Simulation summary

crystal, system, functional, remark, result
"ZrO₂ (polar orthorhombic, No. 29) doped with Sc and Ta on 3.12% and 3.12% of the cation sites respectively", "no applied stress, Zr₃₀ScTaO₆₄ quasirandom supercell (one configuration), homogeneous reversal via polar-spacer layer interchange", r2SCAN+rVV10, this method missed its lab check; another path to the same state is lower; real films switch at far lower fields, intrinsic coercive field from the path's steepest slope (forward) 15.0 MV/cm; intrinsic coercive field from the path's steepest slope (backward) 14.8 MV/cm
a-InGaZnO₄ model prepared by cooling at 270 K/ps, "O atom (bonded to 2 In, 1 Ga and 1 Zn; 3.19 Å from the defect) at an O vacancy holding one H (charge +1; as H on metal; the missing O was bonded to 2 In and 2 Zn; nearest metals Zn at 1.7 Å, Zn at 2.0 Å, In at 2.1 Å, In at 3.0 Å and In at 3.5 Å)", r2SCAN, "such values missed their lab check; a learned potential made the glass; the sign means little, as η is near 1", quadrupole coupling C_Q of ¹⁷O -1.29 MHz; field-gradient asymmetry η 0.94
α-cristobalite SiO₂(101) with single silanols (one OH per surface Si) at 4.9 per nm², "reaction O-BCl2* + NH3 → O-BCl(NH2)* + HCl (co-reactant's ligand exchange; following O-H* + BCl3 → O-BCl2* + HCl; the grafted B is bonded to one O of the surface), periodic surface cell, 1.63 nm²", transition-state theory on RPBE//r2SCAN+rVV10, r2SCAN+rVV10 missed its lab check on barriers; the products lie above the transition state, "log10 of the rate of crossing the barrier in s⁻¹ (from the gas at 1 Torr, per free site, 400 °C) 2.0; log10 of the rate constant of crossing the barrier in s⁻¹ (from the adsorbed state, 100 °C) 3.1; log10 of the rate constant of crossing the barrier in s⁻¹ (from the adsorbed state, 200 °C) 5.3; log10 of the rate constant of crossing the barrier in s⁻¹ (from the adsorbed state, 300 °C) 6.7; log10 of the rate constant of crossing the barrier in s⁻¹ (from the adsorbed state, 400 °C) 7.7"
gaseous SnMeCl3, name: trichloro(methyl)tin, B2GP-PLYP-D3(BJ)//ωB97X-D3(BJ), not checked against measurements, vertical ionization energy 11.16 eV; adiabatic ionization energy 10.44 eV; vertical electron affinity 0.39 eV; adiabatic electron affinity 1.75 eV; anion vertical detachment energy 3.14 eV
amorphous Al2O3 on amorphous InGaZn4O7, O atom (bonded to 1 H at 0.98 Å and 2 Zn at 1.93 to 1.97 Å; bonded to the added H; 1.2 Å into the amorphous InGaZn4O7 from the interface) at Si on Zn's site with added H (charge +1; 2.6 Å into the amorphous InGaZn4O7 from the interface) in a stack, r2SCAN ΔSCF on HSE06 geometries, atoms' shifts narrowly missed their lab check; one small model of the interface; includes a wider rearrangement of the stack, core-level O 1s binding-energy shift (relative to the mean line inside the amorphous InGaZn4O7 without the defect) 1.30 eV
"Si(100)-(2×1):H, one H per surface dimer atom", "reaction Si-H* + SiH2(NEt2)2 → Si-SiH2(NEt2)* + HNEt2 (ligand exchange on a hydrogen-ended surface), periodic surface cell, 1.18 nm²", r2SCAN+rVV10, crowded by its periodic images; the saddle covers only part of the step; the saddle may be that of another motion, H-N distance at the transition state (a bond that the reaction forms) 1.04 Å; Si-Si distance at the transition state (a bond that the reaction forms) 3.05 Å; Si-H distance at the transition state (a bond that the reaction breaks) 2.38 Å; Si-N distance at the transition state (a bond that the reaction breaks) 1.91 Å; lower bound on the transition state's imaginary frequency 38 cm-1
[WO(H₂PO₄)₂(OH)₂(H₂O)] in water, "distorted octahedral, singlet, ligand bound by 2 phosphoryl O, protonated at phosphoryl O ×4; ligand, in any protonation state: phosphate", ωB97M-V/SMD//B3LYP-D4 with no outer waters, -, HOMO energy -10.926 eV; LUMO energy (may be a diffuse state) -0.451 eV; continuum solvation energy -222.9 kJ/mol; dipole moment 14.76 D
CaMgSi₂O₆ in the amorphous state, "reaction Ca-O + H2O → Ca-OH + H-O of one molecule with one Ca-O bond, lowest located in a site search for this bond type", r2SCAN+rVV10, "barely checked against measurements; a learned potential made the glass; probably about 0.2 eV too low, to judge by coupled cluster on molecules; the search is unsure in glasses with a metal; the molecule may have easier ways to react", transition-state energy (relative to the free gas and the empty glass) -0.56 eV